Calculated properties

Crystal & Symmetry & Theory & Remark & Energy of mixing from Hf2S2SeTe and Sn2S2SeTe in the Pm structure [meV/atom] \\
\hline
triclinic SnHfS$_2$SeTe & P1, #1 & OFR2 & doubtful: it includes the strain energy of another functional's geometry & 30.68 \\